At the r2SCAN meta-GGA level, heavily niobium-doped In2O3 (Ia-3) with 6.25% indium-site substitution (1.9×10²¹ cm⁻³) (neutral dopant in a periodic supercell, site coordinated by 6 O, undoped r2SCAN lattice parameters, site symmetry 2, without SOC) (remark: not checked against measurements; another form is close in energy, and other methods may prefer it) shows a mean energy of the second-lowest majority-spin Nb d level in the conduction band (above the valence band edge) of 4.37 eV, a bottom of the second-lowest majority-spin Nb d level in the conduction band (above the valence band edge) of 3.89 eV, a top of the second-lowest majority-spin Nb d level in the conduction band (above the valence band edge) of 5.03 eV, a filling of the second-lowest majority-spin Nb d level in the conduction band of 0.0 % and a share on Nb of the second-lowest majority-spin Nb d level in the conduction band of 56 %.
At the r2SCAN meta-GGA level, β-Ga2O3 (C2/m) with Nb on 2.5% of the Ga sites (9.5×10²⁰ cm⁻³) (periodic array of neutral dopants, site beside 6 O, at the undoped r2SCAN lattice, site symmetry m, no spin-orbit coupling) (remark: not checked against measurements; dopant states pin the Fermi level, so the carrier count is an estimate) shows a mean energy of the second-lowest majority-spin Nb d level in the conduction band (above the valence band edge) of 4.13 eV, a bottom of the second-lowest majority-spin Nb d level in the conduction band (above the valence band edge) of 4.12 eV, a top of the second-lowest majority-spin Nb d level in the conduction band (above the valence band edge) of 4.14 eV, a filling of the second-lowest majority-spin Nb d level in the conduction band of 0.0 % and a share on Nb of the second-lowest majority-spin Nb d level in the conduction band of 76 %.
At the LAK on r²SCAN geometries level, β-Ga2O3:Nb (C2/m) with [Nb] = 3.2×10²¹ cm⁻³ (8.33% of the Ga sites) (neutral dopant in a periodic supercell, site coordinated by 6 O, undoped r2SCAN lattice parameters, Cs site symmetry, without SOC) (remark: not checked against measurements; dopant states pin the Fermi level, so the carrier count is an estimate) shows a mean energy of the second-lowest majority-spin Nb d level in the conduction band (above the valence band edge) of 4.95 eV, a bottom of the second-lowest majority-spin Nb d level in the conduction band (above the valence band edge) of 4.83 eV, a top of the second-lowest majority-spin Nb d level in the conduction band (above the valence band edge) of 5.06 eV, a filling of the second-lowest majority-spin Nb d level in the conduction band of 0.0 % and a share on Nb of the second-lowest majority-spin Nb d level in the conduction band of 78 %.
According to r2SCAN meta-GGA, SnO2:Nb (P42/mnm, 3.12% of Sn sites, [Nb] = 8.6×10²⁰ cm⁻³) (neutral dopants arranged periodically, fixed undoped r2SCAN cell, without spin-orbit interaction) (remark: not checked against measurements; its carriers are neither clearly free nor bound) has a mean energy of the second-lowest majority-spin Nb d level in the conduction band (above the valence band edge) of 3.88 eV, a bottom of the second-lowest majority-spin Nb d level in the conduction band (above the valence band edge) of 3.69 eV, a top of the second-lowest majority-spin Nb d level in the conduction band (above the valence band edge) of 4.08 eV, a filling of the second-lowest majority-spin Nb d level in the conduction band of 0.0 % and a share on Nb of the second-lowest majority-spin Nb d level in the conduction band of 67 %.
At the LAK on r²SCAN geometries level, InGaZnO4:Nb (R3m) at a doping concentration of 7.7×10²⁰ cm⁻³ (6.25% of Ga replaced) (crystalline, Ga and Zn in distinct layers, ordered neutral dopants, lattice constants fixed at pristine r2SCAN values, dopant site symmetry m, SOC neglected) (remark: not checked against measurements; another form is close in energy, and other methods may prefer it) shows a mean energy of the second-lowest majority-spin Nb d level in the conduction band (above the valence band edge) of 4.13 eV, a bottom of the second-lowest majority-spin Nb d level in the conduction band (above the valence band edge) of 3.79 eV, a top of the second-lowest majority-spin Nb d level in the conduction band (above the valence band edge) of 4.49 eV, a filling of the second-lowest majority-spin Nb d level in the conduction band of 0.0 % and a share on Nb of the second-lowest majority-spin Nb d level in the conduction band of 59 %.
At the r2SCAN meta-GGA level, β-Ga2O3:Nb (C2/m) with [Nb] = 1.6×10²¹ cm⁻³ (4.17% of the Ga sites) (neutral dopant in a periodic supercell, site coordinated by 6 O, undoped r2SCAN lattice parameters, Cs site symmetry, without SOC) (remark: not checked against measurements; dopant states pin the Fermi level, so the carrier count is an estimate) shows a mean energy of the second-lowest majority-spin Nb d level in the conduction band (above the valence band edge) of 3.87 eV, a bottom of the second-lowest majority-spin Nb d level in the conduction band (above the valence band edge) of 3.77 eV, a top of the second-lowest majority-spin Nb d level in the conduction band (above the valence band edge) of 3.92 eV, a filling of the second-lowest majority-spin Nb d level in the conduction band of 66 % and a share on Nb of the second-lowest majority-spin Nb d level in the conduction band of 75 %.